Compound  Symmetry  Case  Functional  Remark  Workfunction [eV]
Ca2Ni2Ga3(100) slab  C2/m  8.9 Å thick layer  r2SCAN meta-GGA  -  3.11
Sr2Ag2NiO2Se2(100) slab  I4/mmm  7.9 Å thick layer  r2SCAN meta-GGA  -  3.46
CrRu3(11-20) slab  P-6m2  8.0 Å thick layer  HSE06 hybrid DFT  -  4.37
Sc2Pt2Ga3Al  Cm  (010) surface, 4.2 Å film  r2SCAN meta-GGA  -  4.33
Mo2PtC(10-10) slab  P-3m1  10.0 Å thick layer  HSE12s  -  4.18
Co2Ag3Cu(11-20) slab  P3m1  6.7 Å thick layer  GGA-PBEsol  -  4.43
BaPd2Ga(10-10) slab  P6_3/mmc  11.4 Å thick layer  r²SCAN+SOC  -  3.08
Zr3Se  -  (110) film, about 8 Å thick, with Ti for the outermost Zr  r2SCAN meta-GGA  doubtful  3.30
AgCuTeO(100) slab  P4/nmm  11.3 Å thick layer  GGA-PBEsol  -  4.87
ZrPtCuAl(110) slab  F-43m  4.5 Å thick layer  r2SCAN meta-GGA  doubtful  4.04
scandium(III) sulfide (Sc2S3)  -  F_S center (3-fold site) in a sheet, 1 out of 21  r2SCAN meta-GGA  doubtful  4.82
SrRhSn  P4/nmm  (100) surface, 11.2 Å film  HSEsol  -  3.17